PBEsol predicts that AsNTi$_{2}$ (No. 194) has an electrical resistivity at 300 K of 24.1 μΩ-cm.
r2SCAN predicts that B2 NiAl (Pm-3m) has an electrical resistivity at 300 K of 5.5 μΩ-cm. Experiment gives NiAl (Pm-3m) a resistivity of 8.4 μΩ cm (β, 298 K).
PBEsol predicts that Be$_{4}$ReSi (No. 216) has an electrical resistivity at 300 K of 23.4 μΩ-cm.
PBEsol gives L12 Rh$_{3}$Th an electrical resistivity at 300 K of 11.5 μΩ-cm. Experimentally, it has a resistivity of 33.1 μΩ cm (AuCu3 type, polycrystal, 300 K, residual resistivity subtracted; about 2% off stoichiometry, Rh-poor).
r2SCAN gives H$_{2}$Pd$_{5}$Sc (No. 65) an electrical resistivity at 300 K of 24.6 μΩ-cm.
PBEsol gives CaN$_{3}$Zr$_{2}$ (No. 164) an electrical resistivity at 300 K of 37.7 μΩ-cm.
PBEsol gives AlB2-type BaGa$_{2}$ an electrical resistivity at 300 K of 118.3 μΩ-cm.
PBEsol gives AlLi$_{4}$Mg$_{2}$Si (No. 115) an electrical resistivity at 300 K of 13.2 μΩ-cm.
r2SCAN gives Cu$_{2}$NaP$_{2}$Sr (No. 164) an electrical resistivity at 300 K of 13.9 μΩ-cm.
r2SCAN gives AuLi$_{2}$Pd (No. 123) an electrical resistivity at 300 K of 4.1 μΩ-cm.
PBEsol predicts that GeHNbY (No. 139) has an electrical resistivity at 300 K of 18.4 μΩ-cm.
PBEsol gives Sc2RhIr (Fm-3m) an electrical resistivity at 300 K of 4.7 μΩ-cm.
PBEsol predicts that Cu$_{2}$Si$_{2}$Y (No. 139) has an electrical resistivity at 300 K of 9.2 μΩ-cm.
PBEsol predicts that LaZrN2 (P63/mmc) has an electrical resistivity at 300 K of 20.2 μΩ-cm.
r2SCAN gives LiMg$_{2}$Ni$_{2}$Sb$_{2}$ (No. 160) an electrical resistivity at 300 K of 9.4 μΩ-cm.
PBEsol gives Rh$_{3}$Tc (No. 194) an electrical resistivity at 300 K of 9.9 μΩ-cm.
PBEsol gives TiMoB4 (P6/mmm) an electrical resistivity at 300 K of 14.9 μΩ-cm.
r2SCAN gives Cu$_{2}$Ga$_{2}$LiY (No. 65) an electrical resistivity at 300 K of 21.9 μΩ-cm.
r2SCAN predicts that Ir2TaAl (I4/mmm) has an electrical resistivity at 300 K of 25.3 μΩ-cm.
PBEsol gives GeLa$_{2}$SiTe (No. 160) an electrical resistivity at 300 K of 46.9 μΩ-cm.
PBEsol predicts that PtSc$_{2}$Tc (No. 225) has an electrical resistivity at 300 K of 6.2 μΩ-cm.
PBEsol predicts that Li$_{2}$MgSn (No. 225) has an electrical resistivity at 300 K of 17.6 μΩ-cm.
r2SCAN predicts that ScNiAl4 (Cmcm) has an electrical resistivity at 300 K of 17.6 μΩ-cm.
PBEsol predicts that Hf2Si (I4/mcm) has an electrical resistivity at 300 K of 22.3 μΩ-cm.